At the rev-vdW-DF2 level, CHCCHCHC/Co(0001) shows a shortest C–Co bond length between adsorbate and surface of 1.88 angstrom, a longest intra-adsorbate C-C bond length of 1.45 angstrom and a r_max(C–H), adsorbate-internal bonds of 1.10 angstrom.